Simulation summary

Task: estimate the MACE-MPA-0 (machine-learned potential) result for ordered In0.5Al0.5As0.5P0.5 (space group No. 156).
Answer: lowest q = 0 optical phonon frequency ν_opt (minus sign if imaginary) 67.94 cm^-1

Q: What does LDA give for LuZn3PAs2 (space group No. 187)?
A: The me* is 0.09 m_0.

Task: estimate the rev-vdW-DF2 result for Pt3NiSe4 (space group No. 160).
Answer: density 10.46 g/cm^3, mean distance to the closest neighbouring atom 2.426 angstrom, unit-cell edge length a 3.716 angstrom, c lattice constant 38.22 angstrom and mean Se-site bond distance (CN = 3) 2.426 angstrom

Task: estimate the PBEsol result for ScYLu2O6 (space group No. 155) (remark: doubtful).
Answer: unit-cell edge length a 5.681 angstrom, c lattice constant 14.18 angstrom, shortest Lu–neighbor distance in the first coordination shell 2.144 angstrom and maximum distance from Lu to its first-shell neighbors 2.192 angstrom